Calculated properties

An O atom (neighbours Ga at 1.82 Å (which has 3 O), Zn at 1.94 Å (4 O), In at 2.07 Å (5 O); 2.84 Å from the defect) at an O vacancy (charge 0; the missing O was bonded to 2 In and 1 Ga; nearest metals In at 1.7 Å, Ga at 1.7 Å, In at 1.8 Å, Zn at 3.4 Å and In at 3.8 Å) in a-InGaZnO4 at a low density of 4.75 g/cm³ (broadening of 1 eV, energy axis shifted so the ZnO peak matches experiment) was studied in r2SCAN with a full core hole (remark: not checked against measurements; a learned potential made the glass), where its peak cross-section of the O K-edge absorption (1st of 4 peaks) equals 0.90 Mb, its peak cross-section of the O K-edge absorption (2nd of 4 peaks) equals 0.98 Mb, its peak cross-section of the O K-edge absorption (3rd of 4 peaks) equals 0.65 Mb and its peak cross-section of the O K-edge absorption (4th of 4 peaks) equals 0.53 Mb.